bare cubic TaN(100), distorted versus methylated amorphous SiO2 (a model of SiOCH), with 2.8 Si-CH3 and 1.4 OH per nm², initial uptake of bis(ethylcyclopentadienyl)ruthenium with no inhibitor, precursor at 10 Pa; transition-state theory on rev-vdW-DF2//r2SCAN+rVV10 (no better than guessing on published processes) (remark: this method missed its lab check on sticking probabilities; first steps on ideal surfaces, not a film's selectivity; one patch of a glass that a learned potential made; the limits are for a further step that takes 1 s or no time; the slab may have a lower form; this approach missed its lab check on selectivity; uptake on SiOCH may be too high; uptake on TaN(100) may be too high); lower-bound log₁₀ uptake-rate ratio, TaN(100)/SiOCH, at 150 °C: 12.9; upper estimate of the log10 relative uptake rate, TaN (100) versus SiOCH, at 150 °C: 15.9